DFT results

Compound	Symmetry	System	Method	Remark	²⁵Mg nuclear quadrupole coupling constant [MHz]	Spin-up minus spin-down electron count in the atom's Voronoi cell [electrons]
MgO	Fm-3m, #225	Li substituting for Mg (LiMg), charge 0, spin 1/2, about C4v symmetry, nucleus: Mg with 6 O at 2.01 to 2.21 Å, 2.21 Å from the atom with the most spin	DD-PBE0 on HSE06 geometries	HSE06, which gave the structure, may spread the hole too far	6.22	0.006